With r²SCAN with HSE06 band edges, we obtain for C on N's site in MgSnN2 (I-42d) (in equilibrium with the phases into which the crystal would decompose) a formation energy for E_F in the middle of the band gap of 4.33 eV.
Calculations on a vacancy on the O sublattice in Y₂Hf₂O₅Se₂ (I4/mmm) (at (0, 0.5, 0.1), Wyckoff 8g, synthesis conditions most conducive to this defect) with r²SCAN with HSE06 band edges (remark: further charges may be stable) yield a formation energy for E_F in the middle of the band gap of 1.09 eV.
With r²SCAN with HSE06 band edges, we obtain for an O interstitial in BaSb₂B₂O₇ (R32) (growth conditions giving the lowest defect formation energy) (remark: further charges may be stable) a formation energy for E_F in the middle of the band gap of 1.59 eV.
With r²SCAN with HSE06 band edges, we obtain for S vacancy in AgCu2AsS4 (I-42m) (in the growth that favours it most) (remark: further charges may be stable) a formation energy for E_F in the middle of the band gap of 0.76 eV.
With r²SCAN with HSE06 band edges, we obtain for S on Ga's site in Y3GaS6 (Cmc21) (in the growth that favours it most) a formation energy for E_F in the middle of the band gap of 1.33 eV.
Calculations on As-site C in chalcopyrite GaAs₀.₅P₀.₅ (growth conditions giving the lowest defect formation energy) with r²SCAN with HSE06 band edges yield a formation energy for E_F in the middle of the band gap of 1.31 eV.
With r²SCAN with HSE06 band edges, we obtain for O-site Cl in pucherite (BiVO₄) (8d site (0.15, 0.31, 0.04), growth conditions most favorable to the defect) a formation energy for E_F in the middle of the band gap of 0.62 eV.
Calculations on Bi-site Tb in BiSb₃Te₆ (R-3m) (growth conditions giving the lowest defect formation energy) with r²SCAN+rVV10 with HSE06 band edges yield a formation energy for E_F in the middle of the band gap of 0.43 eV.
With r²SCAN with HSE06 band edges, we obtain for Al on the La site in Ruddlesden-Popper SrLa₂Al₂O₇ (growth conditions giving the lowest defect formation energy) a formation energy for E_F in the middle of the band gap of 2.68 eV.
With r²SCAN with HSE06 band edges, we obtain for V on Si's site in SiC (P3m1) (site 1b at 1/3 2/3 0.6, in the growth that favours it most) a formation energy for E_F in the middle of the band gap of 2.55 eV.
Calculations on In-site Mg in SrIn₂S₄ (Fddd) (32h site at (0.09, 0, 0.95), under the most favorable growth conditions for the defect) with r²SCAN+rVV10 with HSE06 band edges (remark: further charges may be stable) yield a formation energy for E_F in the middle of the band gap of 0.50 eV.
With r²SCAN with HSE06 band edges, we obtain for O-site F in Sr₂GeO₄ (Pna2₁) (at (0.14, 0.33, 0.61) on Wyckoff site 4a, growth optimized to form this defect) a formation energy for E_F in the middle of the band gap of 0.56 eV.